Calculated properties

r²SCAN run on a Si dangling bond (backed by two Si and one O) with P in place of the Si near the interface of SiO2 on Si(001), 1.3 Å into the Si from interface 1 (remark: one site in one model; shallow levels aren't counted) finished: charge state stable for all Fermi levels in the Si band gap = 0.00 e